r²SCAN+SOC gives the point defect Pt_Ag (q = 0) in PtAgCu₆ [P4/mmm, no. 123] (32-atom cell) a density of states within about 0.4 eV of the Fermi energy of 0.303 states/eV per atom.
vdW-DF2 predicts that ZrNi2Si2 [I4/mmm] has a density of states within about 0.4 eV of the Fermi energy of 0.604 states/eV per atom.
vdW-DF-cx gives the (100) face of Mg₂Pd₂In₃ [C2/m, no. 12] (13.7 Å film) a workfunction of 4.16 eV.
r²SCAN gives a neutral Co-on-Sr antisite in Sr2CoGe2O7 [P-421m] (48-atom cell) (remark: doubtful) a calculated maximum bandgap in the neighbourhood of the Fermi energy of 0.577 eV.
r²SCAN+SOC predicts that the (11-20) surface of BaPd2Au [R-3m] (11.6 Å film) has a density of states within about 0.2 eV of the Fermi energy of 0.345 states/eV per atom.
r²SCAN gives the (100) surface of V5Mo2 [C2/m] (9.0 Å film) a calculated band gap of 0.00 eV.
r²SCAN+SOC predicts that the point defect Cuᵢ (q = 0) in SrMgCu₂ [P6₃/mmc, no. 194] (32-atom cell, from the pure elements) (remark: doubtful: it includes the strain energy of another functional's geometry) has a defect formation energy of 0.80 eV.
MS-PBEl gives the (112̄0) face of NbPtGe [P6̄m2, no. 187] (10.8 Å film) a workfunction of 4.60 eV.
WC gives the (110) face of MnP-type platinum silicide (9.1 Å film) a workfunction of 4.74 eV. Experiment gives PtSi (Pnma) a work function of 4.97 eV.
GGA-PBEsol predicts that Zr substituting for Cd in CdCN2 [R-3m] (1 in 8) has an energy of substitution of -1.53 eV.
HSE gives the (110) face of EuHg [Pm3̄m, no. 221] (5.4 Å film) a spin polarization P close to the Fermi level of 9.15 % and a maximum atom-resolved spin moment of 7.041 μ_B.
rev-vdW-DF2 gives TaNb₃C₄ [Pm3̄m, no. 221] a calculated band gap of 0.00 eV.